1. FeCoPdCu (Pmmm): EAM (force field) (remark: doubtful: it relaxed to a cell whose proportions differ from the given one's by over 8%) bulk modulus B0 145 GPa
2. PbSnC2 (P3m1): DFT-PBEsol bulk modulus B0 115 GPa
3. InBi (F-43m): WC bulk modulus B0 36 GPa
4. AgYOS (Pmm2): DFT-PBEsol bulk modulus B0 77 GPa